[DFT (r2SCAN)] Ta4Ir5P5 (I-4): me* = 0.37 m₀
[DFT (r2SCAN)] ordered NaIn₀.₅Ga₀.₅S₂ (#38): me* = 0.26 m₀
[DFT (r2SCAN)] ordered Sn₀.₂Ge₀.₈S₀.₆Te₀.₄ (#160), (0001) biaxial strain, ε = +0.8%: me* = 0.27 m₀
[r²SCAN+D3(BJ)] C4H5N2O3P (P21/c), at 4 GPa: me* = 2.03 m₀
[DFT (PBEsol)] C₁₄H₁₄I₆Sn (#9): me* = 0.37 m₀
[DFT (PBEsol)] MnZrO₃ (#161) (remark: doubtful): me* = 1.89 m₀
[DFT (r2SCAN)] Ba₂OsBiO₆ (#148): me* = 0.57 m₀
[DFT (r2SCAN)] 21R-SiC (R3m), +4.5% shear strain between [1-100] and [0001]: me* = 0.46 m₀; vs observed: unstrained SiC (alpha, wurtzite, P63mc): electron mass = 0.6 m_e (300 K)
[N12] KTlO (C2/m), +1.6% uniaxial strain along [100]: me* = 0.42 m₀
[r²SCAN+D3(BJ)] C₆H₆N₄O₂ (#2), under 4 GPa (remark: doubtful: the cell isn't fully relaxed): me* = 2.15 m₀
[DFT (r2SCAN)] orthorhombic BeSiN2 (Pna21), +1.5% biaxial strain in the (001) plane: me* = 0.48 m₀
[DFT (PBEsol)] PbTiP₂O₈ (#12) (remark: doubtful): me* = 1.97 m₀
[HSE06+D3(BJ)] C₂₃H₁₂F₃NO₆Se₄ (#2) (remark: doubtful): me* = 5.71 m₀
[rVV10] GeS2 (P42/nmc): me* = 0.19 m₀
[DFT (PBEsol)] Sr₂MgSe₃ (#164): me* = 0.39 m₀
[PBEsol+D3] Ga₂AlP₃ (#8) (remark: doubtful): me* = 0.28 m₀
[DFT (r2SCAN)] Mg4CdZnS6 (P2/m): me* = 0.33 m₀
[rev-vdW-DF2] ordered WS₁.₅Te₀.₂₅Se₀.₂₅ (#1): me* = 0.57 m₀
[optB88-vdW] carbon dioxide (CO₂) (#136), under 1.5 GPa: me* = 0.82 m₀
[DFT (r2SCAN)] Pb3Mg2S5 (I4/mmm): me* = 0.22 m₀
[DFT (PBEsol)] silica (SiO₂) (#182), uniaxial strain ε = -3% along [11̄00] (remark: doubtful: the cell's symmetry or starting geometry may have kept it from a lower structure): me* = 0.56 m₀; vs observed: SiO2 (amorphous): electron mass = 0.5 m_e (film, tunnelling effective mass, thermally grown thin oxide, Fowler-Nordheim tunnelling)
[GLLB-SC] ordered SnSe₀.₇₅Te₀.₂₅, sheet, both in-plane lattice constants changed by +2.25%: me* = 0.21 m₀
[DFT (PBEsol)] Cd₂Zr₃O₈ (#12), +1.5% biaxial strain in (010), no Poisson relaxation: me* = 0.47 m₀
[LAK] AgAuSnO₂ (#15): me* = 0.46 m₀